Calculated properties

HSE06 with spin–orbit coupling predicts that the Ga0.125In0.875As/Al0.6875Ga0.3125As0.1875Sb0.8125 interface, pseudomorphic on InAs(001) has an E_c(Al0.6875Ga0.3125As0.1875Sb0.8125) - E_c(Ga0.125In0.875As) of 1.328 eV, an E_v(Ga0.125In0.875As) - E_v(Al0.6875Ga0.3125As0.1875Sb0.8125) of -0.205 eV, a theoretical E_g(Ga0.125In0.875As) of 0.256 eV and a theoretical E_g(Al0.6875Ga0.3125As0.1875Sb0.8125) of 1.379 eV.